Formula & Symmetry & experiment & Theory & Result \\
\hline
Bi16O7SF32 & P1 & - & r2SCAN+rVV10 & crystal density 8.62 g/cm^3; energy relative to competing phases 25 meV/atom; atomization energy per atom 3.99 eV per atom \\
tetragonal CrNaP & P4/nmm & - & r2SCAN+rVV10 & crystal density 3.34 g/cm^3; energy relative to competing phases -9 meV/atom; atomization energy per atom 3.29 eV per atom; N(EF) 0.54 per eV per atom \\
Hf2Ru4SnGe & P4/mmm & - & r2SCAN & crystal density 12.58 g/cm^3; energy relative to competing phases 13 meV/atom; atomization energy per atom 6.31 eV per atom \\
tetragonal Cs2Ge24Li4P24Sr & P4/m & - & r2SCAN+rVV10 & crystal density 3.75 g/cm^3; atomization energy per atom 3.71 eV per atom \\
triclinic AuF48Pd8Sr7 & P-1 & - & HSE06 & crystal density 4.05 g/cm^3; energy relative to competing phases 5 meV/atom \\
orthorhombic CdGeIn2N4 & Pmn21 & - & r2SCAN & crystal density 6.81 g/cm^3; energy relative to competing phases -3 meV/atom; atomization energy per atom 3.72 eV per atom \\
B2 MgAu & Pm-3m & - & r2SCAN & crystal density 10.50 g/cm^3; energy relative to competing phases -52 meV/atom; atomization energy per atom 3.18 eV per atom; N(EF) 0.27 per eV per atom \\
tetragonal Ba2Ge2O7Sr & I4/mmm & - & r2SCAN & crystal density 6.50 g/cm^3; energy relative to competing phases 141 meV/atom; atomization energy per atom 5.30 eV per atom \\
2H-MoTe2 & P63/mmc & density = 7.7 g/cm³ (hexagonal, 298 K), cohesive energy = 4.05 eV per atom (heats of formation) & r2SCAN+rVV10 & crystal density 7.57 g/cm^3; energy relative to competing phases -79 meV/atom; atomization energy per atom 3.98 eV per atom \\
monoclinic BeN4O4W & Cm & - & r2SCAN+rVV10 & crystal density 4.21 g/cm^3; atomization energy per atom 5.78 eV per atom \\
trigonal As3Ga5Te3 & P31m & - & r2SCAN & crystal density 5.42 g/cm^3; energy relative to competing phases 55 meV/atom; atomization energy per atom 3.07 eV per atom \\
tetragonal Ga2MgTe4 & I-4 & - & r2SCAN+rVV10 & crystal density 5.01 g/cm^3; energy relative to competing phases -5 meV/atom; atomization energy per atom 3.13 eV per atom \\
rhombohedral BBr15F4GaRb15 & R3m & - & r2SCAN+rVV10 & crystal density 3.43 g/cm^3; energy relative to competing phases 27 meV/atom; atomization energy per atom 3.43 eV per atom \\
BaSrTi2Si2O10 & Pc & - & r2SCAN & crystal density 4.40 g/cm^3; energy relative to competing phases 42 meV/atom; atomization energy per atom 6.45 eV per atom \\
rhombohedral As4ClCs3O12Ta2 & R-3 & - & r2SCAN & crystal density 4.85 g/cm^3; atomization energy per atom 5.00 eV per atom \\
AlMo31O48 & R3 & - & r2SCAN+U & crystal density 6.57 g/cm^3; energy relative to competing phases 7 meV/atom \\